{"compound": "La8SiBi5", "space_group": "I-4", "method": "r2SCAN+rVV10", "remark": "metallic, and in good metals electrons carry most of the heat", "B/G ratio": 1.76, "P-wave velocity V_P [km/s]": 3.33, "transverse sound velocity [km/s]": 1.89, "Debye sound velocity v_D [km/s]": 2.10, "Debye temperature T_D [K]": 195, "minimum lattice contribution to the thermal conductivity [W/(m·K)]": 0.38}
{"compound": "Ti-V-Ru compound Ti4VRu3", "space_group": "#47", "method": "DFT (r2SCAN)", "remark": "metallic, and in good metals electrons carry most of the heat", "B/G ratio": 1.94, "P-wave velocity V_P [km/s]": 6.55, "transverse sound velocity [km/s]": 3.62, "Debye sound velocity v_D [km/s]": 4.03, "Debye temperature T_D [K]": 490, "minimum lattice contribution to the thermal conductivity [W/(m·K)]": 1.3}
{"compound": "SrBiSbO6", "space_group": "#163", "method": "DFT (r2SCAN)", "B/G ratio": 2.11, "P-wave velocity V_P [km/s]": 4.90, "transverse sound velocity [km/s]": 2.64, "Debye sound velocity v_D [km/s]": 2.95, "Debye temperature T_D [K]": 354, "minimum lattice contribution to the thermal conductivity [W/(m·K)]": 0.92}
{"compound": "La2ScAl2", "space_group": "P4/mbm", "method": "DFT (r2SCAN)", "remark": "metallic, and in good metals electrons carry most of the heat", "B/G ratio": 1.83, "P-wave velocity V_P [km/s]": 4.46, "transverse sound velocity [km/s]": 2.51, "Debye sound velocity v_D [km/s]": 2.79, "Debye temperature T_D [K]": 271, "minimum lattice contribution to the thermal conductivity [W/(m·K)]": 0.56}
{"compound": "Ti-Pd compound Ti4Pd", "space_group": "#139", "method": "DFT (r2SCAN)", "remark": "metallic, and in good metals electrons carry most of the heat", "B/G ratio": 2.93, "P-wave velocity V_P [km/s]": 5.54, "transverse sound velocity [km/s]": 2.68, "Debye sound velocity v_D [km/s]": 3.02, "Debye temperature T_D [K]": 353, "minimum lattice contribution to the thermal conductivity [W/(m·K)]": 0.94}
{"compound": "Ba-Au-Al compound Ba3AuAl4", "space_group": "#59", "method": "DFT (r2SCAN)", "remark": "metallic, and in good metals electrons carry most of the heat", "B/G ratio": 3.31, "P-wave velocity V_P [km/s]": 3.06, "transverse sound velocity [km/s]": 1.42, "Debye sound velocity v_D [km/s]": 1.60, "Debye temperature T_D [K]": 150, "minimum lattice contribution to the thermal conductivity [W/(m·K)]": 0.33}
{"compound": "Fe-Ni-Al compound Fe5NiAl6", "space_group": "#65", "method": "DFT (r2SCAN)", "remark": "metallic, and in good metals electrons carry most of the heat", "B/G ratio": 1.95, "P-wave velocity V_P [km/s]": 6.50, "transverse sound velocity [km/s]": 3.59, "Debye sound velocity v_D [km/s]": 4.00, "Debye temperature T_D [K]": 512, "minimum lattice contribution to the thermal conductivity [W/(m·K)]": 1.4}
{"compound": "Ba-Mg-In compound Ba3Mg2In", "space_group": "#65", "method": "DFT (r2SCAN)", "remark": "metallic, and in good metals electrons carry most of the heat", "B/G ratio": 1.72, "P-wave velocity V_P [km/s]": 2.92, "transverse sound velocity [km/s]": 1.67, "Debye sound velocity v_D [km/s]": 1.86, "Debye temperature T_D [K]": 161, "minimum lattice contribution to the thermal conductivity [W/(m·K)]": 0.30}